Calculated properties

With TASK on r²SCAN geometries, we obtain for CdTe:P (F-43m, N_P = 2.3×10²⁰ cm⁻³, 1.56% of Te sites) (neutral dopant repeated periodically, cell clamped at the dopant-free r2SCAN+rVV10 lattice, SO coupling ignored) (remark: not checked against measurements) a p/NA of 1.
With TASK on r²SCAN geometries, we obtain for GaSb (F-43m) at 6.25% Be occupancy of the Ga site (1.1×10²¹ Be atoms per cm³) (neutral dopant repeated periodically, cell clamped at the dopant-free r2SCAN+rVV10 lattice, SO coupling ignored) (remark: not checked against measurements) a p/NA of 1.